DFT results

Q: What does r2SCAN+rVV10 give for Y3PdZn3Ge2 (P31m)?
A: The DOS within ~0.4 eV of E<sub>F</sub> is 0.359 states/eV per atom.

Task: estimate the DFT-HSE06 result for a neutral La vacancy (V<sub>La</sub>) in Mg<sub>8</sub>LaAg<sub>4</sub> (I4/mmm) (simulation box of 52 atoms).
Answer: DOS within ~0.4 eV of E<sub>F</sub> 0.418 states/eV per atom

Q: What does DFT (LDA) give for HfTi<sub>3</sub>Al<sub>2</sub> (P-3m1)?
A: The DOS within ~0.4 eV of E<sub>F</sub> is 0.974 states/eV per atom.

Q: What does rVV10 give for ZrPd<sub>9</sub>Sb<sub>2</sub> (P4/mmm)?
A: The DOS within ~0.4 eV of E<sub>F</sub> is 0.473 states/eV per atom.

Task: estimate the DFT-PBEsol result for Cl substituting for Te (Cl<sub>Te</sub>) (site 3 of 3) in La<sub>6</sub>GeTe<sub>5</sub> (C2/m) (1 out of 15).
Answer: DOS within ~0.4 eV of E<sub>F</sub> 0.587 states/eV per atom

Q: What does DFT-r2SCAN give for ScTaCr4 (F-43m)?
A: The DOS within ~0.4 eV of E<sub>F</sub> is 0.596 states/eV per atom.

Task: estimate the HSEsol result for Y<sub>3</sub>Si (Pnma).
Answer: DOS within ~0.4 eV of E<sub>F</sub> 0.860 states/eV per atom

Task: estimate the DFT-HSE06 result for Si substituting for Ge (Si<sub>Ge</sub>) (next to 3 Ir) in Mg<sub>4</sub>IrRhGe<sub>2</sub> (P-6m2) (1 out of 8) (remark: doubtful).
Answer: DOS within ~0.4 eV of E<sub>F</sub> 0.197 states/eV per atom

Task: estimate the DFT-r2SCAN result for a neutral Ba vacancy (V<sub>Ba</sub>) (site 1 of 3) in Ba<sub>2</sub>Rh (P-3m1) (simulation box of 36 atoms).
Answer: DOS within ~0.4 eV of E<sub>F</sub> 0.610 states/eV per atom

Task: estimate the DFT-PBEsol result for a neutral Mo vacancy (V<sub>Mo</sub>) (site 1 of 2) in Ta<sub>3</sub>Nb<sub>2</sub>Mo<sub>2</sub>P<sub>7</sub> (P3m1) (simulation box of 42 atoms).
Answer: DOS within ~0.4 eV of E<sub>F</sub> 0.360 states/eV per atom

Q: What does r2SCAN+D3(BJ)+SOC give for Zr substituting for U (Zr<sub>U</sub>) in UReB<sub>3</sub> (P6<sub>3</sub>/mmc) (1 out of 12)?
A: The DOS within ~0.4 eV of E<sub>F</sub> is 0.595 states/eV per atom.

Task: estimate the DFT (LDA) result for a neutral Zr-on-Zn antisite in Zr5Zn2Sn (Fmmm) (32-atom cell).
Answer: DOS within ~0.4 eV of E<sub>F</sub> 1.156 states/eV per atom

Task: estimate the DFT-PBEsol result for Mg substituting for La in LaCuO3 (R-3c) (12.5% Mg) (remark: doubtful).
Answer: DOS within ~0.4 eV of E<sub>F</sub> 0.269 states/eV per atom

Task: estimate the optB88-vdW result for O substituting for C (site 3 of 3) in Zr2Ta3C5 (R-3m) (20% O).
Answer: DOS within ~0.4 eV of E<sub>F</sub> 0.388 states/eV per atom

Task: estimate the SCAN+rVV10 result for a neutral Te antisite on the Si site (Te<sub>Si</sub>) (site 1 of 2) in La<sub>5</sub>Si<sub>2</sub>Te (Fmmm) (simulation box of 32 atoms).
Answer: DOS within ~0.4 eV of E<sub>F</sub> 1.074 states/eV per atom

Q: What does AM05 give for LaW<sub>8</sub>C<sub>9</sub> (R3m) (distant pair)?
A: The DOS within ~0.4 eV of E<sub>F</sub> is 0.371 states/eV per atom.

Task: estimate the DFT-HSE06 result for Ru substituting for Pt (Ru<sub>Pt</sub>) in Cu3Au-type PtCu<sub>3</sub> (1 out of 8).
Answer: DOS within ~0.4 eV of E<sub>F</sub> 0.333 states/eV per atom, spin polarization around the Fermi energy -15.22 %, net magnetic moment of the simulation cell (spin only) 1.636 Bohr magnetons and maximum atom-resolved spin moment 1.520 Bohr magnetons

Task: estimate the optB88-vdW result for a neutral Mg vacancy (V<sub>Mg</sub>) (site 2 of 3) in Mg<sub>9</sub>LaY<sub>2</sub> (C2/m) (simulation box of 36 atoms).
Answer: DOS within ~0.4 eV of E<sub>F</sub> 0.871 states/eV per atom

Task: estimate the DFT-HSE06 result for HfZrIr<sub>2</sub>Sb<sub>2</sub> (P-42m).
Answer: DOS within ~0.4 eV of E<sub>F</sub> 0.110 states/eV per atom and mixing energy relative to HfIrSb and ZrIrSb in the P-42m structure -7.352 meV per atom

Q: What does DFT-PBEsol give for a neutral Ag vacancy (V<sub>Ag</sub>) in Zr<sub>4</sub>CoAg (P4/mmm) (simulation box of 24 atoms)?
A: The DOS within ~0.4 eV of E<sub>F</sub> is 0.864 states/eV per atom, the spin polarization around the Fermi energy is -6.87 %, the net magnetic moment of the simulation cell (spin only) is 2.166 Bohr magnetons and the maximum atom-resolved spin moment is 0.657 Bohr magnetons.

Task: estimate the DFT-PBEsol result for Sb substituting for Bi (Sb<sub>Bi</sub>) in Sc<sub>4</sub>BiAs<sub>2</sub> (P2<sub>1</sub>/m) (1 out of 4).
Answer: DOS within ~0.4 eV of E<sub>F</sub> 0.642 states/eV per atom

Task: estimate the DFT-PBEsol result for Nb substituting for Ti in TiNi2Cu (Pmmn) (1 in 8).
Answer: DOS within ~0.4 eV of E<sub>F</sub> 0.554 states/eV per atom

Task: estimate the rev-vdW-DF2+U result for EuAgCuGe<sub>2</sub> (F222).
Answer: DOS within ~0.4 eV of E<sub>F</sub> 0.353 states/eV per atom, spin polarization around the Fermi energy 7.34 % and maximum atom-resolved spin moment 6.703 Bohr magnetons

Task: estimate the DFT-PBEsol result for NiAs-type aluminium phosphide.
Answer: DOS within ~0.4 eV of E<sub>F</sub> 0.197 states/eV per atom

Q: What does DFT-PBEsol give for epsilon-tetramanganese nitride (remark: doubtful)?
A: The DOS within ~0.4 eV of E<sub>F</sub> is 0.947 states/eV per atom, the spin polarization around the Fermi energy is 44.35 % and the maximum atom-resolved spin moment is 3.045 Bohr magnetons.
Measurements on Mn4N (Pm-3m) find an ordered moment of 3.53 μB (ε, for Mn, 300 K, corner site Mn I (0,0,0), neutron diffraction).

Q: What does DFT-PBEsol give for T2-Ta<sub>5</sub>B<sub>2</sub>Si?
A: The DOS within ~0.4 eV of E<sub>F</sub> is 0.342 states/eV per atom.

Q: What does DFT (LDA) give for B substituting for C (B<sub>C</sub>) (site 1 of 2) in GeSi<sub>11</sub>C<sub>2</sub> (Cm) (1 out of 6)?
A: The DOS within ~0.4 eV of E<sub>F</sub> is 0.099 states/eV per atom.

Task: estimate the DFT-PBEsol result for MgTaNi<sub>2</sub> (P4/mmm).
Answer: DOS within ~0.4 eV of E<sub>F</sub> 0.695 states/eV per atom

Task: estimate the TM result for Ge substituting for Al (Ge<sub>Al</sub>) (site 2 of 2) in MnFeAl<sub>2</sub> (I-4m2) (1 out of 18).
Answer: DOS within ~0.4 eV of E<sub>F</sub> 0.616 states/eV per atom, spin polarization around the Fermi energy -46.89 %, net magnetic moment of the simulation cell (spin only) 44.27 Bohr magnetons and maximum atom-resolved spin moment 2.770 Bohr magnetons

Q: What does DFT-PBEsol give for CaIrZn2 (Cmcm)?
A: The DOS within ~0.4 eV of E<sub>F</sub> is 0.422 states/eV per atom, the G<sub>Hill</sub> is 23.89 GPa, the E<sub>VRH</sub> is 62.14 GPa, the highest Γ-point phonon frequency of the simulation cell is 215.6 cm⁻¹, the VRH Poisson's ratio is 0.300 and the longitudinal acoustic velocity (polycrystalline average) is 3.175 km/s.

Q: What does r2SCAN+rVV10 give for PtNiCu<sub>2</sub> (I4/mmm)?
A: The DOS within ~0.4 eV of E<sub>F</sub> is 1.240 states/eV per atom.

Q: What does DFT-PBEsol give for a neutral W vacancy (V<sub>W</sub>) in NbWCrN<sub>3</sub> (Cm) (simulation box of 24 atoms)?
A: The DOS within ~0.4 eV of E<sub>F</sub> is 0.454 states/eV per atom, the spin polarization around the Fermi energy is 3.37 %, the net magnetic moment of the simulation cell (spin only) is 1.89 Bohr magnetons and the maximum atom-resolved spin moment is 1.717 Bohr magnetons.